Formula; Symmetry; Case; Method; Result
antifluorite beryllium carbide; -; -; r2SCAN+rVV10; B0 208 GPa
BeCdSn₂As₄ (beryllium cadmium tin arsenide); I4̄2m, No. 121; (102) facet; RPBE; "energy of oxygen adsorption with the revised Perdew–Burke–Ernzerhof (RPBE) functional -0.05 eV; RPBE adsorption energy of CO -0.52 eV; DFT-RPBE adsorption energy of atomic oxygen minus that of CO 0.47 eV"
CrSnSe3; R-3; -; r2SCAN+rVV10; "mass density 5.67 g/cm³; energy above the lowest-energy combination of other phases 108 meV per atom; E_coh 3.60 eV atom⁻¹"
Nb₈Ni₂PdSb₄ (niobium nickel palladium antimonide); I4̄2m, No. 121; -; r2SCAN; "mass density 8.89 g/cm³; energy above the lowest-energy combination of other phases 33 meV per atom; E_coh 5.34 eV atom⁻¹; total DOS at the Fermi energy 0.69 per eV per atom"
W₇Mg₁₆TeO₄₀; Fmm2, No. 42; -; r2SCANh; calculated energy gap 3.82 eV
intermetallic Mn₂Ga₃; Cmmm, No. 65; -; r2SCAN; cell volume per atom 14.7 Å3/atom
Na₂AsS₃; C2/m, No. 12; -; HSE06; "calculated lowest direct bandgap 3.32 eV; calculated Eg (with SOC) 3.08 eV; mass density 2.46 g/cm³; energy above the lowest-energy combination of other phases 9 meV per atom"
Mg2NbN3; C2/m; -; r2SCAN; cell volume per atom 10.4 Å3/atom
Li3AgZn; R3m; (20-25) surface; r2SCAN; surface energy σ 0.72 J/m^2
ZnCd₂Te₂Se; Cmc2₁, No. 36; substitutional F impurity at the Se site (F_Se); the study of a defect in HSE06 (with r2SCAN's lattice and size correction); "HSE06 donor ionization energy 0.17 eV; defect acceptor charge transition level (CTL) relative to EV from the HSE06 hybrid functional 1.53 eV; HSE06 depth of the defect's deepest level from the nearer band edge 0.17 eV"
Ni2Ir; Immm; -; r2SCAN; "modulus of elasticity in shear 118 GPa; elastic modulus (E) 306 GPa"
Nd₂Pd₂₁As₆ (neodymium palladium arsenide); Fm3̄m, No. 225; -; r2SCAN; B0 151 GPa
Ho₃Au₃Sb₄ (holmium gold antimonide); I4̄3d, No. 220; -; the study of doping limits (r2SCAN, against HSE06's band edges); "CBM energy minus n-type Fermi-level pinning energy -0.11 eV; p-type dopability limit above the valence band edge -0.29 eV"
Sr₄SnO₆ (strontium tin oxide); R3̄c, No. 167; -; r2SCAN; "mass density 5.51 g/cm³; energy above the lowest-energy combination of other phases 25 meV per atom; E_coh 5.24 eV atom⁻¹"
CaCdO₂ (calcium cadmium oxide); R3̄m, No. 166; -; HSE06 with spin-orbit coupling where it matters, over all directions; me* 0.32 m_0
intermetallic Pt₂CuIn; P4/mmm, No. 123; neutral Cu vacancy (V_Cu), Cu-rich; r2SCAN; defect formation energy 0.87 eV